## c-silicon, Cl_i–S_Si pair, charge +1, Cs symmetry, atom: the defect's Cl, with 1 Si as neighbours
r²SCAN results
single-atom spring constant k_max along the stiffest direction with all other atoms clamped: 26.1 eV/Å²
on-site force constant along the intermediate principal axis (all other atoms fixed): 0.60 eV/Å²
on-site force constant along the softest direction (all other atoms fixed): 0.57 eV/Å²

## 4H-SiC (P63mc), interstitial C, 4H polytype, charge -2, C1 symmetry, atom: the defect's C, with 1 C and 3 Si as neighbours
r²SCAN results
single-atom spring constant k_max along the stiffest direction with all other atoms clamped: 59.0 eV/Å²
on-site force constant along the intermediate principal axis (all other atoms fixed): 27.7 eV/Å²
on-site force constant along the softest direction (all other atoms fixed): 7.54 eV/Å²